Simulation summary

r2SCAN run on Bi3In3Te8Zr [R-3m, No. 166] finished: ΔHf = -0.43 eV/atom
SevenNet-l3i5 (machine-learned potential) run on RbNdO2 [R-3m] finished: ΔHf = -2.57 eV/atom
HSE06 run on Co3NiPt2 [C2/m, No. 12] finished: ΔHf = -0.36 eV/atom
HSE06 run on CMoNTi3 [Amm2, No. 38] (remark: doubtful: it includes the strain energy of another functional's geometry) finished: ΔHf = -0.96 eV/atom
r2SCAN run on Co4Fe4NiRe [P4mm, No. 99] (remark: doubtful: it includes the strain energy of another functional's geometry) finished: ΔHf = -0.08 eV/atom
HSE06 run on Co2GeSiTi2 [Pm, No. 6], Pm chemical order, 58% hetero-pairs (remark: doubtful: it includes the strain energy of another functional's geometry) finished: ΔHf = -0.56 eV/atom
r2SCAN run on Ge2Lu2Zn [Immm, No. 71] finished: ΔHf = -0.66 eV/atom
HSE06 run on Pt3Se2 [R32, No. 155] finished: ΔHf = -0.18 eV/atom
AM05 run on LuTi3C3 [Cc] (remark: doubtful: it includes the strain energy of another functional's geometry) finished: ΔHf = -0.57 eV/atom
BEEF-vdW run on Ag5O4PTe [P4/nmm, No. 129] finished: ΔHf = -0.90 eV/atom
HSE06 run on Ag6HfMg3Ti2 [Cmmm, No. 65] (remark: doubtful: it includes the strain energy of another functional's geometry) finished: ΔHf = -0.06 eV/atom
vdW-DF-C09 run on Ag2Br6Ti [R-3, No. 148] (remark: doubtful: it includes the strain energy of another functional's geometry) finished: ΔHf = -1.15 eV/atom
MACE-MPA-0 (machine-learned potential) run on Cr3N4Nb4W [Amm2, No. 38] finished: ΔHf = -0.72 eV/atom
rVV10 run on ZrW2Se4Te2 [P3m1] finished: ΔHf = -0.44 eV/atom
HSE06 run on Co2Ni5Pt4 [Cm, No. 8] (remark: doubtful: it includes the strain energy of another functional's geometry) finished: ΔHf = -0.27 eV/atom
LDA run on AlGa3InN5 [R3m, No. 160] finished: ΔHf = -0.48 eV/atom